Formula  Space group  Method  Remark  Formation energy [eV per atom]
monoclinic Pt3SnS8  #12  rev-vdW-DF2  doubtful: the reference from which the result counts may be unsound  -0.51
cubic Au2MnLi  #225  WC  -  -0.22
hexagonal PdCaAs  #187  AM05  -  -0.95
CuCoF4  Immm  DFT-LDA  doubtful: it includes the strain energy of another functional's geometry  -1.79
tetragonal Cu3CoSc4  #123  DFT-LDA  -  -0.31
tetragonal ZrY4N5  #87  r2SCAN-L  -  -1.93
tetragonal TaBaNO2  #123  GGA-PBEsol  -  -2.46
tetragonal Pt4GeSi  #123  MS-B86bl  doubtful: it includes the strain energy of another functional's geometry  -0.60
tetragonal GaPtZr4  #97  DFT-LDA  doubtful: it includes the strain energy of another functional's geometry  -0.62
orthorhombic ZnCu2MgO4  #25  DFT-LDA  doubtful: it includes the strain energy of another functional's geometry  -1.25
monoclinic NbHfSiGe  #11  r2SCAN meta-GGA  -  -0.61
orthorhombic NbTlF8  #38  r2SCAN meta-GGA  -  -2.76
orthorhombic CH3BrClF  #62  r2SCAN+D3(BJ)  -  -0.45
Au3Sc3S3Te2Se  Cm  GGA-PBEsol  -  -0.94
trigonal NiCo2Mo3Si3  #156  GGA-PBEsol  -  -0.04
BaCaMg4Bi4  Cmmm  GGA-PBEsol  -  -0.54